Computed values

- (0001) surface of β-Si3N4 bearing 6.0 Si-H bonds and 6.0 NH groups per square nanometer, Mo(CO)6 adsorbed, 1.50 nm² supercell: r2SCAN+rVV10 shortest O–H distance between the molecule and the surface (O in the molecule, H in the surface) 2.40 angstrom, net molecular charge in the adsorbed state (Bader partitioning) -0.03 e
- amorphous SiO2 with 4.1 OH/nm², 2,2,6,6-tetramethyl-3,5-heptanedione (enol) adsorbed, 1.45 nm² supercell: r2SCAN+rVV10 (remark: one patch of a glass that a learned potential made; the slab has a lower form) shortest O–H distance between the molecule and the surface (O in the molecule, H in the surface) 1.71 angstrom, net molecular charge in the adsorbed state (Bader partitioning) 0.04 e